PBEsol predicts that AlGaGd2O6 (Cm, monoclinic) has a ΔH_f of -3.03 eV/atom.
LDA gives CdLi6Cl8 (Fm-3m, cubic) a lowest optical phonon frequency at Γ (imaginary shown as negative) of 78.93 1/cm.
PBE predicts that H2YGaO4 (Pm, monoclinic) (-2% equibiaxial strain in (001)) (remark: doubtful) has a directional harmonic mean hole mass ⟨1/m_h*⟩⁻¹ of 1.832 m0.
LDA gives TaHf2Y (Pmm2, orthorhombic) (-2.4% equibiaxial strain in (001)) an electronic density of states near the Fermi level (within about 0.2 eV) of 1.133 states/eV per atom.